Simulation summary

RPBE on rescaled rev-vdW-DF2 geometries run on one Ru atom filling a single Al vacancy 2.1 Å beneath the Al/Co-terminated (110) facet of CoAl (remark: the same calculation in rev-vdW-DF2 missed its lab check on pure metals; magnetic, but relaxed without spin) finished: substitution energy of Ru for Al relative to bulk Ru and bulk Al = 2.10 eV
RPBE on rescaled rev-vdW-DF2 geometries run on Si_Ni in δ-Ni2Si(100) (Ni-terminated, 3.8 Å below the surface), axis convention b < a < c, Si relaxes away from the substitutional site (remark: the same calculation in rev-vdW-DF2 missed its lab check on pure metals; the clean slab may be magnetic; run without spin, though it may be magnetic; a host atom moved far off its site) finished: Si-on-Ni substitutional formation energy E_form with chemical potentials from the elemental solids (Ni ferromagnetic) = 0.73 eV
rev-vdW-DF2 run on single Ta dopant replacing a host atom 1.2 Å under the Rh(110) surface (remark: this method missed its lab check on pure metals) finished: substitution energy of Ta for Rh relative to bulk Ta and bulk Rh = -2.37 eV, energy of segregation from the corresponding site 5.2 Å deep to this site (negative if favorable) = -0.26 eV
RPBE on rescaled rev-vdW-DF2 geometries run on one P atom filling a single Ni vacancy 4.0 Å beneath the Ni/Si-terminated (111) facet of NiSi, b < a < c setting (remark: the same calculation in rev-vdW-DF2 missed its lab check on pure metals) finished: formation energy of substitutional P on the Ni site relative to PH3(g) − 3/2 H2(g) and ferromagnetic Ni(s) = 2.65 eV
RPBE on rescaled rev-vdW-DF2 geometries run on Ag-doped W(100) (one substitutional Ag in the topmost layer) (remark: the same calculation in rev-vdW-DF2 missed its lab check on pure metals) finished: substitution energy of Ag for W relative to bulk Ag and bulk W = -0.49 eV, energy of segregation from the corresponding site 4.6 Å deep to this site (negative if favorable) = -3.15 eV
RPBE on rescaled rev-vdW-DF2 geometries run on single Cu dopant replacing a host atom 2.2 Å under the Ir(111) surface (remark: the same calculation in rev-vdW-DF2 missed its lab check on pure metals) finished: substitution energy of Cu for Ir relative to bulk Cu and bulk Ir = 0.31 eV, energy of segregation from the corresponding site 4.4 Å deep to this site (negative if favorable) = -0.28 eV
RPBE on rescaled rev-vdW-DF2 geometries run on stepped Mo(321) with one Mo atom at a depth of 4.0 Å replaced by Sn (remark: the same calculation in rev-vdW-DF2 missed its lab check on pure metals) finished: substitutional defect formation energy with chemical potentials from solid α-Sn and solid Mo = 0.82 eV
rev-vdW-DF2 run on Ti in place of one Si atom in the top plane of the Co/Si-terminated CoSi2(110) surface (remark: this method missed its lab check on pure metals) finished: substitution energy of Ti for Si relative to bulk Ti and bulk Si = 0.02 eV, energy of segregation from the corresponding site 3.8 Å deep to this site (negative if favorable) = 0.34 eV
BEEF-vdW on rescaled rev-vdW-DF2 geometries run on Si-terminated NbSi2(10-12) surface with one Si atom at 0.4 Å depth replaced by Cu (remark: the same calculation in rev-vdW-DF2 missed its lab check on pure metals) finished: substitution energy of Cu for Si relative to bulk Cu and bulk Si = 1.18 eV, energy of segregation from the corresponding site 4.1 Å deep to this site (negative if favorable) = -0.37 eV
r2SCAN+rVV10 on rescaled rev-vdW-DF2 geometries run on O in place of one Cu atom in the top plane of the Cu(111) surface, O relaxes off the site (remark: the same calculation in rev-vdW-DF2 missed its lab check on pure metals) finished: substitution energy of O for Cu (O referenced to gas-phase H2O minus H2, Cu to solid Cu) = 1.65 eV, energy of segregation from the corresponding site 4.1 Å deep to this site (negative if favorable) = -1.01 eV
r2SCAN+rVV10 on rescaled rev-vdW-DF2 geometries run on O in place of one Si atom in the top plane of the Si/Ti-terminated C54-TiSi2(131) surface, axis convention a < b < c, O relaxes away from the substitutional site (remark: the same calculation in rev-vdW-DF2 missed its lab check on pure metals) finished: substitution energy of O for Si (O referenced to gas-phase H2O minus H2, Si to solid Si) = -1.40 eV, energy of segregation from the corresponding site 4.6 Å deep to this site (negative if favorable) = -3.13 eV
rev-vdW-DF2 run on As in place of one Si atom 4.5 Å below the Si-terminated hexagonal MoSi2(10-11) surface (remark: this method missed its lab check on pure metals) finished: substitutional impurity formation energy (μ_As set by gaseous AsH3 minus 3/2 H2, μ_Si by bulk solid Si) = 0.04 eV